According to PBEsol, a (1 1 0)-oriented vanadium monoboride surface (I4_1/amd, #141) (film thickness 6.3 Å) has a surface energy of 3.77 J/m2.
At the HSE06 level, a (0 1 0)-oriented Ag2GeTe3 surface (Cmc2_1, #36) (film thickness 11.4 Å) shows a surface energy of 0.16 J/m2.
According to HSEsol, the (11-20) surface of KTlI2 (R-3m) (4.9 Å film) (remark: doubtful: it includes the strain energy of another functional's geometry) has a surface energy of 0.12 J/m2.
At the HISS+SOC level, the (001) surface of BaScCuTe3 (P21/m) (9.2 Å film) (remark: doubtful: it includes the strain energy of another functional's geometry) shows a surface energy of 0.32 J/m2.
At the PET-OMat-S (machine-learned potential) level, the (100) surface of SrBe2N2 (I4/mcm) (11.2 Å film) shows a surface energy of 1.98 J/m2.
According to HSE06, a (0 1 0)-oriented GeSiO4 surface (Cmmm, #65) (film thickness 9.2 Å) has a surface energy of 1.22 J/m2.
At the LDA level, a (0 1 0)-oriented intermetallic NiAgCu2Al6 surface (Cm, #8) (film thickness 6.2 Å) (remark: doubtful: it includes the strain energy of another functional's geometry) shows a surface energy of 1.48 J/m2.
At the PBEsol level, the (1 0 0) surface of calcium hafnium oxide (Ca2HfO4) (Pbam, #55) (film thickness 11.4 Å) shows a surface energy of 1.44 J/m2.
According to r²SCAN, a (1 1 0)-oriented tin monoselenide surface (I4/m, #87) (film thickness 12.1 Å) has a surface energy of 0.10 J/m2.
According to MACE-MPA-0 (machine-learned potential), the (100) surface of Y2ZrSb3 (I4/mmm) (8.5 Å film) has a surface energy of 0.90 J/m2.
According to LDA, a (1 1 0)-oriented Sr2PbO4-type cadmium orthostannate surface (film thickness 9.7 Å) has a surface energy of 1.35 J/m2.
According to r²SCAN, the (1 0 0) surface of thallium gold iodide (TlAuI6) (C2/m, #12) (film thickness 21.6 Å) has a surface energy of 0.16 J/m2.
At the PBEsol+D3(BJ) level, a (0 1 0)-oriented Mg2GeSiN4 surface (Pmn2_1, #31) (film thickness 11.4 Å) (remark: doubtful: it includes the strain energy of another functional's geometry) shows a surface energy of 1.98 J/m2.
At the LDA level, the (0 0 1) surface of cesium thallium niobium telluride (CsTl2NbTe4) (I-42m, #121) (film thickness 9.0 Å) (remark: doubtful: it includes the strain energy of another functional's geometry) shows a surface energy of 0.17 J/m2.
According to PET-MAD-S 1.6 (machine-learned potential), a (0 0 1)-oriented intermetallic PdCuSn surface (I4/mmm, #139) (film thickness 6.8 Å) has a surface energy of 0.80 J/m2.
At the rev-vdW-DF2 level, the (11-20) surface of indium gallium phosphide (InGaP2) (P3m1, #156) (film thickness 6.0 Å) (remark: doubtful: it includes the strain energy of another functional's geometry) shows a surface energy of 0.74 J/m2.